DFT results

r²SCAN+D3(BJ) gives tetragonal Sb₂S in P4/nmm, No. 129 a volume of 26 Å³ per atom.
r²SCAN+D3(BJ) predicts that tetragonal RbKZnO₂ in I4mm, No. 107 has a volume of 21 Å³ per atom.
r2SCAN meta-GGA predicts that trigonal GaB₂NSb₂ in P3m1, No. 156 has a volume of 16 Å³ per atom.
r2SCAN meta-GGA gives Zr3CoAu5Al3 in Imm2 a volume of 17 Å³ per atom.